Simulation summary

With r2SCAN, we obtain for BiP3O9 in C2221, orthorhombic a density of 4.26 g/cm³.